Compound, Space group, System, Theory, Result
Tl2ThI6, C2/c, Te_{I}, the study of a defect in DD-RSH-CAM (with r²SCAN+rVV10's lattice and size correction), donor level below the CBM (DD-RSH-CAM) 1.83 eV; acceptor charge transition level (CTL) of the defect above E_V in DD-RSH-CAM 1.50 eV; DD-RSH-CAM energy separation between the deepest defect level and the nearer of the VBM and CBM 1.50 eV
CsNi20N4, P4/mmm, -, DFT-r2SCAN, average volume per atom 13.1 Å3/atom
Ca3CdSe4, Pm-3m, -, r²SCAN+rVV10, density ρ 4.55 g/cm³; energy above the convex hull of competing phases 36 meV atom⁻¹; E_coh per atom 4.25 eV atom⁻¹
InGaF6, R-3, -, r²SCAN+rVV10, modulus of rigidity 35 GPa; E 82 GPa
GaSbO4 (gallium antimonate), P21/c, -, DFT-HSE06, computed band-gap energy 3.16 eV
Sr3Bi2O6, R-3, -, DFT-r2SCAN, net magnetization 0.00 μB/atom
MgNiSiO4, Imma, -, r²SCAN+U, average linear thermal expansivity at T = 300 K from a full QHA calculation with r2SCAN+U 6.3 ppm/°C; fraction of the positive contribution to thermal expansion canceled by modes with negative Grüneisen parameters at 300 K (r2SCAN+U) 0.00 %
ScCu, Cmcm, -, DFT-r2SCAN, net magnetization 0.00 μB/atom
BaBeGeO4, P21/c, -, DFT-r2SCAN, net magnetization 0.00 μB/atom
W3Ni4Pt2, Immm, -, DFT-r2SCAN, net magnetization 0.00 μB/atom
Al2GeSiTe2, P-3m1, -, r²SCAN+D4, E_f -0.31 eV atom⁻¹
Fe2GaV3O12, P-1, -, r²SCAN+U, largest atom-resolved magnetic moment 3.99 μ_B; magnetization 0.00 T; magnetic energy difference ΔE = E_other − E_FM (lowest-energy other order) -5 meV per magnetic atom